Formula & System & Functional & Remark & Binding energy Eb of the copper 2p3/2 level with respect to the Fermi energy after calibration to one experimental line [eV] & ΔBE(Cu 2p3/2) vs. the substrate peak [eV] \\
\hline
bare Cu(111) & surface Cu atom (bonded to H and 9 Cu; level with the adsorbate-free surface's top heavy atom; one of 3 alike) beside reacted HI (split into I (on Cu) and H (on Cu)), coverage 1.14 per nm² & PBEsol ΔSCF on r2SCAN+rVV10 geometries & its lab check passed, but had no case like this; other products may be lower & 932.71 & -0.10 \\